DFT results

Compound; Symmetry; System; Theory; Remark; Result; experimental value
WRuCoNi; Pmmm; +2% biaxial strain in the (001) plane; r2SCAN meta-GGA; -; lowest optical phonon at the zone centre (negative if imaginary) 119.1 cm⁻¹; -
zirconium hafnium niobium nitride (ZrHfNbN3); P3m1; -2.25% isotropic strain within the (0001) plane; PET-OMat-S (machine-learned potential); -; lowest optical phonon at the zone centre (negative if imaginary) 112.5 cm⁻¹; -
intermetallic Y4Au3Li; P4/mmm; +2.4% (001) biaxial strain, out-of-plane dimension fixed; HSE06 hybrid DFT; without LO-TO splitting; top optical phonon 308 cm⁻¹; -
Br3PSr3; Pm-3m; -; PBEsol+D3(BJ)-ATM; -; volume 31.6 Å³ per atom; -
rubidium sodium indium iodide (Rb2NaInI4); P2/m; +0.75% isotropic strain within the (100) plane; PET-OMAD-S+D3(BJ) (machine-learned potential); -; volume 39.6 Å³ per atom; -
intermetallic CoCuGa2; I-4m2; -; HSE06 hybrid DFT; -; energy of formation 0.00 eV per atom; -
Ti2Au; I4/mmm; -; r2SCAN meta-GGA; -; "lattice constant a 3.013 Å; lattice constant c 11.22 Å; density 9.541 g/cm³; mean distance to the nearest neighbour 2.825 Å"; -
B3N2Sb; P-4m2; -; PET-MAD-S 1.6 (machine-learned potential); without LO-TO splitting; top optical phonon 1116 cm⁻¹; -
TiAu2; I4/mmm; -1.2% biaxial strain in the (100) plane; HSE06 hybrid DFT; -; net moment 0.26 μB per atom; -
scandium platinum bismuth antimonide (Sc4Pt4BiSb3); P-43m; -; BEEF-vdW; -; volume 22.4 Å³ per atom; -
calcium zinc germanide (CaZn2Ge2); C2/m; -; rVV10; doubtful: it includes the strain energy of another functional's geometry; energy of formation -0.28 eV per atom; -
calcium cobalt manganese germanide (CaCoMnGe2); I-4m2; +1% isotropic strain within the (001) plane; PBEsol+DMFT; -; "largest lasting moment of a d shell in the paramagnet 2.266 μB; largest instantaneous moment of a d shell 2.797 μB"; -
AgCuO2; Pmmm; -; r2SCAN meta-GGA; -; "density of states within about 0.2 eV of the Fermi level 0.494 states/eV per atom; mean Fermi velocity 3.077 10⁵ m/s; shear modulus (Hill average) 12.30 GPa; Young's modulus (Hill average) 35.70 GPa; Poisson's ratio (Hill average) 0.452; longitudinal speed of sound in a polycrystal 4.585 km/s"; -
intermetallic Pt7In; Fm-3m; -; r2SCAN meta-GGA; -; resistivity at 300 K 15.7 μΩ cm; -
potassium lutetium oxide (KLuO2); P63/mmc; -; PBE0; -; "elastic constant C33 165.1 GPa; elastic constant C44 32.80 GPa; Poisson's ratio (Hill average) 0.249; longitudinal speed of sound in a polycrystal 5.001 km/s; transverse speed of sound in a polycrystal 2.891 km/s; elastic Debye temperature 384.4 K"; -
intermetallic Zr2AgAl; P4/mmm; +1.5% uniaxial strain parallel to [110]; HSE06 hybrid DFT; without LO-TO splitting; top optical phonon 298 cm⁻¹; -
PbSSeZn; P3m1; -; mBJ; -; hole mass (harmonic mean over directions) 0.849 m_e; -
C2InSiTi4; P-6m2; -; PET-OMat-S (machine-learned potential); without LO-TO splitting; top optical phonon 626 cm⁻¹; -
intermetallic Nb4Ru; Fmmm; -; DFT (PBEsol); -; bulk modulus 204 GPa; -
strontium magnesium oxide (SrMg3O4); Cmmm; -; BEEF-vdW; -; volume 11.8 Å³ per atom; -
BrCl5InSr2Tl; P1; -; r2SCAN meta-GGA; doubtful; mean electron mass 0.89 electron masses; -
ordered Sn0.5Ge0.25Si0.25; Pmm2; +1.5% isotropic strain within the (001) plane; PET-OMat-S (machine-learned potential); -; volume 29.3 Å³ per atom; -
beryllium sulfide (BeS); P42/mnm; -; r2SCAN0; -; calculated smallest direct gap 5.931 eV; -
β-OPb; -; -; r2SCAN+rVV10; -; energy of formation -1.27 eV per atom; formation enthalpy = -217.5 kJ/mol (yellow orthorhombic)